DFT results

OH-terminated α-cristobalite SiO2(101) bearing 4.9 single Si–OH groups per square nanometer, F atom (bonded to P; one of 5 alike) of intact adsorbed PF5, adsorbate coverage of 0.61 per nm²; HSE06 ΔSCF on r²SCAN+rVV10 geometries (remark: not checked against measurements; at best metastable, as a reacted form is lower); core-level F 1s binding-energy shift (relative to F bonded to P in gaseous PF5, 1.54 Å from its heavy neighbour) -2.21 eV
clean TiN(100), F atom (in C5H2F5O2; bonded to C, and to Ti of the surface) of reacted hexafluoroacetylacetone (enol) (split into C5H2F5O2 (on Ti) and F (on Ti)), adsorbate coverage of 0.86 per nm²; r²SCAN ΔSCF on r²SCAN+rVV10 geometries (remark: not checked against measurements; other products may be lower); core-level F 1s binding-energy shift (relative to F bonded to C in gaseous Hhfac, 1.35 Å from its heavy neighbour, after adding the adsorbate-free surface's work function) -3.65 eV; initial-state part of the F 1s shift (relative to F bonded to C in gaseous Hhfac, 1.35 Å from its heavy neighbour, after adding the adsorbate-free surface's work function) -1.01 eV; final-state (screening) part of the F 1s shift (relative to F bonded to C in gaseous Hhfac, 1.35 Å from its heavy neighbour, after adding the adsorbate-free surface's work function) -2.64 eV